DFT results

| formula | system | method | remark | result |
|---|---|---|---|---|
| gas-phase reaction WOCl4(NH2Me) → WOCl4 + MeNH2 | - | ωB97M(2)//PBE0-D3(BJ) | this method missed its lab check | bond dissociation enthalpy at 298 K 111.2 kJ/mol |
| gas-phase reaction P(NMe2)2 → P(NMe2) + NMe2 | - | CCSD(T)//PBE0-D3(BJ) | not checked against measurements | bond dissociation enthalpy at 298 K 262.3 kJ/mol |
| gas-phase reaction FeCpEt(CO)2 → FeCp(CO)2 + Et | - | r2SCAN-D4//PBE0-D3(BJ) | - | bond dissociation enthalpy at 298 K 161.3 kJ/mol |
| the gas-phase reaction SnH3Et → SnH2Et + H | - | CCSD(T)//PBE0-D3(BJ) | - | bond dissociation enthalpy at 298 K 319.7 kJ/mol |
| gas-phase reaction IrCp(CO)(py) → IrCp(CO) + pyridine | py: pyridine | CCSD(T)//PBE0-D3(BJ) | not checked against measurements; a ground state's spin is unsure | bond dissociation enthalpy at 298 K 187.4 kJ/mol |
| gas-phase reaction Sb(NMe2)2 → Sb(NMe2) + NMe2 | - | ωB97M-V//PBE0-D3(BJ) | not checked against measurements; a ground state's spin is unsure | bond dissociation enthalpy at 298 K 203.2 kJ/mol; Gibbs energy of reaction at 298 K and 1 bar 148 kJ/mol; Gibbs energy of reaction at 500 K and 1 bar 110 kJ/mol; Gibbs energy of reaction at 700 K and 1 bar 72 kJ/mol |
| gas-phase reaction PMe2(OtBu) → PMe2 + OtBu | - | CCSD(T)//PBE0-D3(BJ) | not checked against measurements | bond dissociation enthalpy at 298 K 361.1 kJ/mol |
| gas-phase reaction AlBr3(py) → AlBr3 + pyridine | py: pyridine | r2SCAN-D4//PBE0-D3(BJ) | this method missed its lab check | bond dissociation enthalpy at 298 K 164.7 kJ/mol |
| the gas-phase reaction SiMe2Cl2 → SiMeCl2 + Me | - | PBE0-D3(BJ) | - | bond dissociation enthalpy at 298 K 377.0 kJ/mol; reaction entropy at 298 K and 1 bar 170 J/(mol K) |
| the gas-phase reaction MnCp(CO)2(N2) → MnCp(CO)(N2) + CO | - | ωB97M(2)//PBE0-D3(BJ) | this method missed its lab check; far from the other functionals | bond dissociation enthalpy at 298 K 277.4 kJ/mol |
| gas-phase reaction Ga(NEtMe) → Ga + NEtMe | - | r2SCAN-D4//PBE0-D3(BJ) | not checked against measurements | bond dissociation enthalpy at 298 K 290.1 kJ/mol |
| the gas-phase reaction W(CO)5(NMe3) → W(CO)4(NMe3) + CO | - | ωB97M-V//PBE0-D3(BJ) | this method missed its lab check | bond dissociation enthalpy at 298 K 161.9 kJ/mol; Gibbs energy of reaction at 298 K and 1 bar 108 kJ/mol; Gibbs energy of reaction at 500 K and 1 bar 71 kJ/mol; Gibbs energy of reaction at 700 K and 1 bar 34 kJ/mol |
| gas-phase reaction InMe2(SiH3) → InMe(SiH3) + Me | - | ωB97M(2)//PBE0-D3(BJ) | not checked against measurements | bond dissociation enthalpy at 298 K 266.6 kJ/mol |
| gas-phase reaction Pb(OMe)4 → Pb(OMe)3 + OMe | - | CCSD(T)//PBE0-D3(BJ) | not checked against measurements; the program warned about an electronic state | bond dissociation enthalpy at 298 K 189.3 kJ/mol |
| gas-phase reaction SiH2(OMe2) → SiH2 + Me2O | - | ωB97M(2)//PBE0-D3(BJ) | not checked against measurements | bond dissociation enthalpy at 298 K 86.0 kJ/mol |
| gas-phase reaction TeH(NCO) → TeH + NCO | - | ωB97M(2)//PBE0-D3(BJ) | not checked against measurements; spin-orbit coupling is treated only roughly | bond dissociation enthalpy at 298 K 242.3 kJ/mol |